Calculated properties

a Si dangling bond (backed by three N) with Sb in place of the Si near the interface of SiO2 on Si3N4, 2.0 Å into the amorphous Si3N4 from interface 1 | TASK (remark: one site in one model; a metastable level in HSE06; the glass itself may hold the carrier; the same calculation in HSE06 missed its lab check) | 0/-1 trap level above the valence band edge of amorphous Si3N4 3.99 eV